{"compound": "the reaction Ir(hfac)(CO)2* → Ir(CO)2* + hfac* on Ir(111) precovered with 4.3 C2H5 per nm²", "system": "1.61 nm² cell, hfac: hexafluoroacetylacetonate", "method": "rev-vdW-DF2", "remark": "this method missed its lab check on clean surfaces' barriers; the barrier may be too high, as the path starts above the reactants' lowest state; any barrier to entering the layer is left out", "transition-state energy referenced to the vapour-phase reactant [eV]": 0.28}
{"compound": "dissociation of adsorbed MoOF4 into adsorbed MoOF3 and F on CH3-precovered Mo(110) (7.1 CH3 per nm²)", "system": "1.12 nm² of surface per periodic cell", "method": "optB88-vdW//rev-vdW-DF2", "remark": "the same calculation in rev-vdW-DF2 missed its lab check on clean surfaces' barriers; the barrier may be too high, as the path starts above the reactants' lowest state; the layer rearranges into a higher form than its reference, and a lower one may exist; any barrier to entering the layer is left out", "transition-state energy referenced to the vapour-phase reactant [eV]": -1.51}
{"compound": "reaction Ru(cymene)(tmm)* → Ru(CH2C(CH)CH2)(cymene)* + H* on Ru(0001) precovered with 3.8 NH per nm²", "system": "1.59 nm² cell, cymene: p-cymene, tmm: trimethylenemethane", "method": "RPBE//rev-vdW-DF2", "remark": "any barrier to entering the layer is left out; the top lies below the separated reactants or products", "transition-state energy referenced to the vapour-phase reactant [eV]": 1.69}
{"compound": "reaction chd* → cyclo[CH2CHCHCHCHCH]* + H* on Rh(111) precovered with 1.9 acac per nm²", "system": "1.57 nm² cell, acac: acetylacetonate, chd: 1,3-cyclohexadiene", "method": "RPBE//rev-vdW-DF2", "remark": "any barrier to entering the layer is left out", "transition-state energy referenced to the vapour-phase reactant [eV]": 0.44}